With r²SCAN, we obtain for In2NiAg [P3m1] a volume of 19.2 Å³/atom.